r2SCAN-L gives monoclinic CaMg$_5$Se$_6$ (C2/m) ((100) in-plane biaxial strain of -0.8%) a mean electron mass of 0.37 m_e. DFT-LDA predicts that C4H12I4N2 (P-1) (at 3 GPa) (remark: doubtful) has a mean electron mass of 1.04 m_e.